In4P3N in P-43m / LDA (remark: doubtful: it includes the strain energy of another functional's geometry) / mixing enthalpy with respect to F-43m InP and F-43m InN: 98.73 meV atom⁻¹